OH on unterminated Si(111)-(2×2) adatom/rest-atom surface, associative (non-dissociative) adsorption at 0.65 nm⁻² | r2SCAN+rVV10 (remark: this method missed its lab check; the gap nearly closes, so it's sensitive to the cell and method) | adsorption energy (negative if bound): -4.46 eV
bixbyite indium sesquioxide, carbon–gallium complex (C_O–Ga_In), charge +3, spin 1/2, on the In site with 6 O at a mean 2.19 Å, about C1 symmetry, nucleus: In with 5 O at 2.09 to 2.20 Å, with the most spin | r2SCAN on HSE06 geometries (remark: probably depends on the cell's size; the isotropic part lacks core polarization) | Fermi contact hyperfine parameter a of ¹¹⁵In: 715 MHz | ¹¹⁵In dipolar hyperfine coupling T (A∥ = A_iso + 2T): 10.1 MHz
non-crystalline Ga-Zn oxide of metal composition Ga:Zn = 1:2, O atom (bonded to 2 Ga and 2 Zn; 3.34 Å from the defect) at an O vacancy holding two H (charge 0; as two H on metals; the missing O was bonded to 4 Zn; nearest metals Zn at 1.6 Å, Zn at 1.8 Å, Zn at 2.3 Å, Zn at 2.6 Å and Zn at 3.4 Å) | HSE06 on r2SCAN geometries (remark: such values missed their lab check; a learned potential made the glass) | C_Q(¹⁷O): -3.61 MHz
an extra F atom in amorphous Al60Ti40, mean over cells, without zero-point energy | RPBE on rescaled r2SCAN geometries (remark: not checked against measurements; a learned potential made the glass) | incorporation energy per atom at the most stable site (F2 gas reference): -3.06 eV
gaseous IrCp(CO)(thf), name: carbonyl(cyclopentadienyl)(tetrahydrofuran)iridium | G0W0@ωB97X-D3(BJ)//ωB97X-D3(BJ) (remark: not checked against measurements) | ionization energy of occupied level 7, counted from the highest, degenerate levels grouped: 11.4 eV | ionization energy of occupied level 8, counted from the highest, degenerate levels grouped: 12.6 eV | ionization energy of occupied level 9, counted from the highest, degenerate levels grouped: 12.9 eV | ionization energy of occupied level 10, counted from the highest, degenerate levels grouped: 13.1 eV | ionization energy of occupied level 11, counted from the highest, degenerate levels grouped: 13.4 eV | ionization energy of occupied level 12, counted from the highest, degenerate levels grouped: 13.8 eV
Y/P co-substituted Pca2₁ HfO2 (Y on 3.12% of cation sites, P on 3.12% of cation sites), stress-free, Hf30YPO64 SQS supercell, one configuration | LDA (remark: not checked against measurements) | ε∞ (mean): 5.06
rhombohedral perovskite lanthanum aluminum oxide, calcium–hydrogen complex (Ca_La–H_i), lowest-energy structure taken separately for each charge | HSE06 (remark: rough, as the host's stress is far from linear; the supercell may bias an open shell's anisotropy; not checked against measurements) | strain derivative of the defect formation energy, dE_f/dε, for biaxial tension in the (001) plane, q = +1, EF at the VBM: -53 meV/% | lowest slope of formation energy vs. tensile strain among defect orientations, uniaxial stress along [100], charge +1, Fermi level at the valence band maximum: -57 meV/% | formation energy change per unit tensile strain under [100] uniaxial stress, highest value over orientations, q = +1, EF at the valence band maximum: 23 meV/%
an extra Mg atom in amorphous La2Si2O7, mean over cells' lowest sites | r2SCAN+rVV10 on r2SCAN geometries (remark: not checked against measurements; a learned potential made the glass; a charge between them is left out, as it didn't stay on the guest) | (0/2+) transition level above the valence band: 3.87 eV